Computed values

- clean α-Al₂O₃(0001) slab, surface Al atom (bonded to 3 O, and to C of the adsorbate; 0.3 Å above the adsorbate-free surface's top heavy atom) beside intact adsorbed BMe3, surface coverage 0.73 nm⁻²: r2SCAN+rVV10 smallest bonded Al–O distance 1.70 Å, largest bond length d(Al–O) 1.77 Å, surface–adsorbate Al–C bond length 2.13 Å